formula & symmetry & experiment & functional & elastic Debye temperature [K] \\
\hline
In1 O3 Sc1 & R-3 & - & PBEsol & 484.9 \\
fcc Ni & - & Debye temperature 375 K (fcc) & PBE & 483.4 \\